First-principles data

Formula  System  Functional  Remark  Result
Ir(acac) adsorbed on Ir(111)  acac: acetylacetonate  optB88-vdW//rev-vdW-DF2  the same calculation in rev-vdW-DF2 missed its lab check  formation energy (against Ir(s), CH4(g), H2O(g) and H2(g)) 5.30 eV
BBB on the (10-15) surface of ruthenium  -  r2SCAN+rVV10//rev-vdW-DF2  the same calculation in rev-vdW-DF2 missed its lab check  formation energy (against BH3(g) and H2(g)) -5.17 eV
OBO on the (110) surface of molybdenum  -  optB88-vdW//rev-vdW-DF2  the same calculation in rev-vdW-DF2 missed its lab check  formation energy (against H2O(g), BH3(g) and H2(g)) -3.89 eV
fluorine-on-oxygen substitutional defect in InGaZnO4 (amorphous)  at an O site originally bonded to Ga at 1.82 Å, Zn at 2.01 Å, In at 2.11 Å, Fermi level at the conduction band minimum, against ½F2 and ½O2  DD-PBE0  a learned potential made the glass; not checked against measurements; one site in one model  formation energy (charge +1) -0.22 eV
F at an interstitial site in amorphous In-Ga-Zn oxide (In:Ga:Zn = 2:1:3 at. ratio)  at a site where it rests at charge -1 as a fluoride ion, with F bonded to Zn at 2.02 Å, In at 2.14 Å, Zn at 2.40 Å, Fermi level at the conduction band minimum, against ½F2  HISS  a learned potential made the glass; not checked against measurements; one site in one model  formation energy (charge -1) -3.87 eV
C(CH3)CHC(CH3)OSiO ring adsorbed on Rh(111)  -  optB88-vdW//rev-vdW-DF2  the same calculation in rev-vdW-DF2 missed its lab check  formation energy (against CH4(g), H2O(g), SiH4(g) and H2(g)) 2.09 eV
AlH2Cp adsorbed on Al/Sc-terminated Al3Sc(111)  -  optB88-vdW//rev-vdW-DF2  the same calculation in rev-vdW-DF2 missed its lab check; some starts fell apart, so it may be short-lived  formation energy (against AlH2Cp(g)) -1.77 eV; formation energy (against Al(s), CH4(g) and H2(g)) 4.64 eV